When Sb adatom on free-standing monolayer 2H-WS2 is calculated with r²SCAN+rVV10 (remark: not checked against measurements), the binding energy of the free neutral atom to the sheet (positive if bound) is 0.23 eV.